PET-OMat-S (machine-learned potential) gives MoSi6Ta2 [C222] an E_form of -0.5 eV atom⁻¹.

r²SCAN predicts that Pb2TiHfO6 [I4mm] (remark: doubtful: it includes the strain energy of another functional's geometry) has an E_form of -2.7 eV atom⁻¹.